Simulation summary

Compound  Space group  System  Theory  Remark  Result
Sc5Ge3  P63/mcm  relaxed using the r2SCAN functional  r2SCAN + SOC  -  product ρλ of resistivity and mean free path (constant mean free path, along a) 39.6 ×10⁻¹⁶ Ω m²; product ρλ of resistivity and mean free path (constant mean free path, along c) 29.2 ×10⁻¹⁶ Ω m²; product ρλ of resistivity and mean free path (constant mean free path, from the conductivity's mean over directions) 35.4 ×10⁻¹⁶ Ω m²
Ir3ScSi7  R-3c  relaxed using the r2SCAN functional  r2SCAN + SOC  its Fermi surface is small, so slight doping could change this greatly  product ρλ of resistivity and mean free path (constant mean free path, along a) 240 ×10⁻¹⁶ Ω m²; product ρλ of resistivity and mean free path (constant mean free path, along c) 341 ×10⁻¹⁶ Ω m²; product ρλ of resistivity and mean free path (constant mean free path, from the conductivity's mean over directions) 267 ×10⁻¹⁶ Ω m²
Ga3Nb2Hf3  P63/mcm  relaxed using the r2SCAN functional  r2SCAN  -  product ρλ of resistivity and mean free path (constant mean free path, along a) 34.6 ×10⁻¹⁶ Ω m²; product ρλ of resistivity and mean free path (constant mean free path, along c) 26.1 ×10⁻¹⁶ Ω m²; product ρλ of resistivity and mean free path (constant mean free path, from the conductivity's mean over directions) 31.2 ×10⁻¹⁶ Ω m²
Zr5Sb4  P63/mcm  relaxed using the r2SCAN functional  r2SCAN  -  product ρλ of resistivity and mean free path (constant mean free path, along a) 26.1 ×10⁻¹⁶ Ω m²; product ρλ of resistivity and mean free path (constant mean free path, along c) 12.4 ×10⁻¹⁶ Ω m²; product ρλ of resistivity and mean free path (constant mean free path, from the conductivity's mean over directions) 19.1 ×10⁻¹⁶ Ω m²
CsCl-type RhTi  -  -  HSE06  not checked against measurements; the lattice has imaginary phonons at 295 K in one or more functionals; this method has a lower state, which isn't used  product ρλ of resistivity and mean free path (constant mean free path) 5.61 ×10⁻¹⁶ Ω m²
LuIrGe  Pnma  r2SCAN structure, axes b < a < c  r2SCAN  -  product ρλ of resistivity and mean free path (constant mean free path, along a) 44.7 ×10⁻¹⁶ Ω m²; product ρλ of resistivity and mean free path (constant mean free path, along b) 27.7 ×10⁻¹⁶ Ω m²; product ρλ of resistivity and mean free path (constant mean free path, along c) 33.1 ×10⁻¹⁶ Ω m²; product ρλ of resistivity and mean free path (constant mean free path, from the conductivity's mean over directions) 33.8 ×10⁻¹⁶ Ω m²
IrLaP  I41md  relaxed using the r2SCAN functional  PBEsol  -  product ρλ of resistivity and mean free path (constant mean free path, along a) 17.9 ×10⁻¹⁶ Ω m²; product ρλ of resistivity and mean free path (constant mean free path, along c) 24.1 ×10⁻¹⁶ Ω m²; product ρλ of resistivity and mean free path (constant mean free path, from the conductivity's mean over directions) 19.6 ×10⁻¹⁶ Ω m²
Os2La  P63/mmc  relaxed using the r2SCAN functional  PBEsol  -  product ρλ of resistivity and mean free path (constant mean free path, along a) 11.7 ×10⁻¹⁶ Ω m²; product ρλ of resistivity and mean free path (constant mean free path, along c) 12.2 ×10⁻¹⁶ Ω m²; product ρλ of resistivity and mean free path (constant mean free path, from the conductivity's mean over directions) 11.9 ×10⁻¹⁶ Ω m²
δ′-LiAl3  Pm-3m  -  r2SCAN  not checked against measurements  product ρλ of resistivity and mean free path (constant mean free path) 8.17 ×10⁻¹⁶ Ω m²
Hg7K2  P-3m1  relaxed using the r2SCAN functional  PBEsol  -  product ρλ of resistivity and mean free path (constant mean free path, along a) 23.3 ×10⁻¹⁶ Ω m²; product ρλ of resistivity and mean free path (constant mean free path, along c) 24.2 ×10⁻¹⁶ Ω m²; product ρλ of resistivity and mean free path (constant mean free path, from the conductivity's mean over directions) 23.6 ×10⁻¹⁶ Ω m²
1T-CoTe2  -  relaxed using the r2SCAN functional  r2SCAN  without dispersion, so weakly bound layers or chains may lie too far apart  product ρλ of resistivity and mean free path (constant mean free path, along a) 12.7 ×10⁻¹⁶ Ω m²; product ρλ of resistivity and mean free path (constant mean free path, along c) 31.6 ×10⁻¹⁶ Ω m²; product ρλ of resistivity and mean free path (constant mean free path, from the conductivity's mean over directions) 15.9 ×10⁻¹⁶ Ω m²
AlZr2  I4/mcm  -  HSE06  not checked against measurements  product ρλ of resistivity and mean free path (constant mean free path, along a) 17.1 ×10⁻¹⁶ Ω m²; product ρλ of resistivity and mean free path (constant mean free path, along c) 10.2 ×10⁻¹⁶ Ω m²; product ρλ of resistivity and mean free path (constant mean free path, averaged over directions) 14.0 ×10⁻¹⁶ Ω m²
WY3B7  Cmcm  crystal structure from r2SCAN, cell edges a, c, b in order of increasing length  LAK  -  product ρλ of resistivity and mean free path (constant mean free path, along a) 54.3 ×10⁻¹⁶ Ω m²; product ρλ of resistivity and mean free path (constant mean free path, along b) 88.1 ×10⁻¹⁶ Ω m²; product ρλ of resistivity and mean free path (constant mean free path, along c) 85.5 ×10⁻¹⁶ Ω m²; product ρλ of resistivity and mean free path (constant mean free path, from the conductivity's mean over directions) 72.4 ×10⁻¹⁶ Ω m²
SrAlGe  P-6m2  r2SCAN structure  PBEsol  the lattice has imaginary phonons at 295 K in one or more functionals  product ρλ of resistivity and mean free path (constant mean free path, along a) 16.7 ×10⁻¹⁶ Ω m²; product ρλ of resistivity and mean free path (constant mean free path, along c) 23.9 ×10⁻¹⁶ Ω m²; product ρλ of resistivity and mean free path (constant mean free path, from the conductivity's mean over directions) 18.6 ×10⁻¹⁶ Ω m²
Cu4CaP2  P42/mnm  relaxed using the r2SCAN functional  PBEsol  -  product ρλ of resistivity and mean free path (constant mean free path, along a) 41.2 ×10⁻¹⁶ Ω m²; product ρλ of resistivity and mean free path (constant mean free path, along c) 17.0 ×10⁻¹⁶ Ω m²; product ρλ of resistivity and mean free path (constant mean free path, from the conductivity's mean over directions) 27.9 ×10⁻¹⁶ Ω m²
Zn2Sr  Imma  crystal structure from r2SCAN, cell edges a, c, b in order of increasing length  r2SCAN + SOC  -  product ρλ of resistivity and mean free path (constant mean free path, along a) 20.7 ×10⁻¹⁶ Ω m²; product ρλ of resistivity and mean free path (constant mean free path, along b) 19.7 ×10⁻¹⁶ Ω m²; product ρλ of resistivity and mean free path (constant mean free path, along c) 19.7 ×10⁻¹⁶ Ω m²; product ρλ of resistivity and mean free path (constant mean free path, from the conductivity's mean over directions) 20.0 ×10⁻¹⁶ Ω m²
GaPd5P  P4/mmm  relaxed using the r2SCAN functional  r2SCAN  the lattice has imaginary phonons at 295 K in one or more functionals  product ρλ of resistivity and mean free path (constant mean free path, along a) 43.2 ×10⁻¹⁶ Ω m²; product ρλ of resistivity and mean free path (constant mean free path, along c) 28.6 ×10⁻¹⁶ Ω m²; product ρλ of resistivity and mean free path (constant mean free path, from the conductivity's mean over directions) 36.9 ×10⁻¹⁶ Ω m²
IrLaGe  I41md  relaxed using the r2SCAN functional  LAK  -  product ρλ of resistivity and mean free path (constant mean free path, along a) 31.9 ×10⁻¹⁶ Ω m²; product ρλ of resistivity and mean free path (constant mean free path, along c) 45.2 ×10⁻¹⁶ Ω m²; product ρλ of resistivity and mean free path (constant mean free path, from the conductivity's mean over directions) 35.3 ×10⁻¹⁶ Ω m²
Li2MgTl  Fm-3m  r2SCAN structure  r2SCAN + SOC  -  product ρλ of resistivity and mean free path (constant mean free path) 12.4 ×10⁻¹⁶ Ω m²
InPtCa  Pnma  crystal structure from r2SCAN, cell edges b, a, c in order of increasing length  PBEsol  -  product ρλ of resistivity and mean free path (constant mean free path, along a) 18.9 ×10⁻¹⁶ Ω m²; product ρλ of resistivity and mean free path (constant mean free path, along b) 11.7 ×10⁻¹⁶ Ω m²; product ρλ of resistivity and mean free path (constant mean free path, along c) 23.7 ×10⁻¹⁶ Ω m²; product ρλ of resistivity and mean free path (constant mean free path, from the conductivity's mean over directions) 16.6 ×10⁻¹⁶ Ω m²
B33 NiZr  -  crystal structure from r2SCAN, cell edges a, c, b in order of increasing length  r2SCAN + SOC  the lattice has imaginary phonons at 295 K in one or more functionals  product ρλ of resistivity and mean free path (constant mean free path, along a) 12.3 ×10⁻¹⁶ Ω m²; product ρλ of resistivity and mean free path (constant mean free path, along b) 17.6 ×10⁻¹⁶ Ω m²; product ρλ of resistivity and mean free path (constant mean free path, along c) 20.2 ×10⁻¹⁶ Ω m²; product ρλ of resistivity and mean free path (constant mean free path, from the conductivity's mean over directions) 16.0 ×10⁻¹⁶ Ω m²
PdBa  Cmcm  crystal structure from r2SCAN, cell edges a, c, b in order of increasing length  r2SCAN + SOC  -  product ρλ of resistivity and mean free path (constant mean free path, along a) 148 ×10⁻¹⁶ Ω m²; product ρλ of resistivity and mean free path (constant mean free path, along b) 129 ×10⁻¹⁶ Ω m²; product ρλ of resistivity and mean free path (constant mean free path, along c) 68.4 ×10⁻¹⁶ Ω m²; product ρλ of resistivity and mean free path (constant mean free path, from the conductivity's mean over directions) 103 ×10⁻¹⁶ Ω m²
NaTl-type AlLi  -  relaxed using the r2SCAN functional  HSE06  -  product ρλ of resistivity and mean free path (constant mean free path) 51.7 ×10⁻¹⁶ Ω m²
cubic Laves phase Ir2Y  -  relaxed using the r2SCAN functional  HSE06  -  product ρλ of resistivity and mean free path (constant mean free path) 24.5 ×10⁻¹⁶ Ω m²
CuTi2  I4/mmm  relaxed using the r2SCAN functional  HSE06  -  product ρλ of resistivity and mean free path (constant mean free path, along a) 15.4 ×10⁻¹⁶ Ω m²; product ρλ of resistivity and mean free path (constant mean free path, along c) 28.4 ×10⁻¹⁶ Ω m²; product ρλ of resistivity and mean free path (constant mean free path, from the conductivity's mean over directions) 18.2 ×10⁻¹⁶ Ω m²
CuTiSi  Pnma  crystal structure from r2SCAN, cell edges b, a, c in order of increasing length  HSE06  -  product ρλ of resistivity and mean free path (constant mean free path, along a) 14.4 ×10⁻¹⁶ Ω m²; product ρλ of resistivity and mean free path (constant mean free path, along b) 22.4 ×10⁻¹⁶ Ω m²; product ρλ of resistivity and mean free path (constant mean free path, along c) 24.0 ×10⁻¹⁶ Ω m²; product ρλ of resistivity and mean free path (constant mean free path, from the conductivity's mean over directions) 19.3 ×10⁻¹⁶ Ω m²
LaPtSi2  Cmcm  r2SCAN structure, axes c < a < b  r2SCAN  -  product ρλ of resistivity and mean free path (constant mean free path, along a) 14.8 ×10⁻¹⁶ Ω m²; product ρλ of resistivity and mean free path (constant mean free path, along b) 28.8 ×10⁻¹⁶ Ω m²; product ρλ of resistivity and mean free path (constant mean free path, along c) 14.0 ×10⁻¹⁶ Ω m²; product ρλ of resistivity and mean free path (constant mean free path, from the conductivity's mean over directions) 17.3 ×10⁻¹⁶ Ω m²
SnNi3  Pmmn  crystal structure from r2SCAN, cell edges a, c, b in order of increasing length  HSE06  -  product ρλ of resistivity and mean free path (constant mean free path, along a) 8.63 ×10⁻¹⁶ Ω m²; product ρλ of resistivity and mean free path (constant mean free path, along b) 12.8 ×10⁻¹⁶ Ω m²; product ρλ of resistivity and mean free path (constant mean free path, along c) 9.35 ×10⁻¹⁶ Ω m²; product ρλ of resistivity and mean free path (constant mean free path, from the conductivity's mean over directions) 9.96 ×10⁻¹⁶ Ω m²
Pt2MoSi3  Pmc21  crystal structure from r2SCAN, cell edges a, c, b in order of increasing length  r2SCAN  -  product ρλ of resistivity and mean free path (constant mean free path, along a) 20.6 ×10⁻¹⁶ Ω m²; product ρλ of resistivity and mean free path (constant mean free path, along b) 52.0 ×10⁻¹⁶ Ω m²; product ρλ of resistivity and mean free path (constant mean free path, along c) 18.7 ×10⁻¹⁶ Ω m²; product ρλ of resistivity and mean free path (constant mean free path, from the conductivity's mean over directions) 24.8 ×10⁻¹⁶ Ω m²
In2Mg5  Ibam  structure optimized with r2SCAN, axes chosen so that b > a > c  r2SCAN  -  product ρλ of resistivity and mean free path (constant mean free path, along a) 16.1 ×10⁻¹⁶ Ω m²; product ρλ of resistivity and mean free path (constant mean free path, along b) 14.4 ×10⁻¹⁶ Ω m²; product ρλ of resistivity and mean free path (constant mean free path, along c) 17.0 ×10⁻¹⁶ Ω m²; product ρλ of resistivity and mean free path (constant mean free path, from the conductivity's mean over directions) 15.8 ×10⁻¹⁶ Ω m²
Ir3Y2Ge5  Ibam  structure optimized with r2SCAN, axes chosen so that b > a > c  r2SCAN  -  product ρλ of resistivity and mean free path (constant mean free path, along a) 32.9 ×10⁻¹⁶ Ω m²; product ρλ of resistivity and mean free path (constant mean free path, along b) 28.1 ×10⁻¹⁶ Ω m²; product ρλ of resistivity and mean free path (constant mean free path, along c) 30.1 ×10⁻¹⁶ Ω m²; product ρλ of resistivity and mean free path (constant mean free path, from the conductivity's mean over directions) 30.3 ×10⁻¹⁶ Ω m²
TiOsP  P-62m  r2SCAN structure  PBEsol  -  product ρλ of resistivity and mean free path (constant mean free path, along a) 28.4 ×10⁻¹⁶ Ω m²; product ρλ of resistivity and mean free path (constant mean free path, along c) 7.64 ×10⁻¹⁶ Ω m²; product ρλ of resistivity and mean free path (constant mean free path, from the conductivity's mean over directions) 14.9 ×10⁻¹⁶ Ω m²